Compound, Space group, Functional, Result
Ni3MgCa2As4, P-4m2, DFT (r2SCAN), imaginary part of the dielectric constant due to interband transitions at 3 eV 9.9; imaginary part of the dielectric constant due to interband transitions at 5 eV 7.8
InCa2Ge, P21/m, DFT (r2SCAN), elastic stiffness C11 81.2 GPa; elastic stiffness C12 23.2 GPa; elastic stiffness C13 23.9 GPa; elastic stiffness C22 94.3 GPa; elastic stiffness C23 24.2 GPa; elastic stiffness C33 68.8 GPa
BaNi3P4O14, P21/c, r2SCAN+U, "m_h* (4° from c) 5.2 mₑ; m*_h,b 9.9 mₑ; hole eff. mass (4° from bc-plane normal) 21 mₑ"
C12H10N2S2Sn, P-1, r2SCAN+rVV10, hydrostatic pressure coefficient of the energy gap -86.3 meV/GPa; theoretical derivative of the band gap with respect to ln V 0.99 eV; theoretical a_V (lowest direct gap) 0.82 eV; bulk modulus of elasticity 11.4 GPa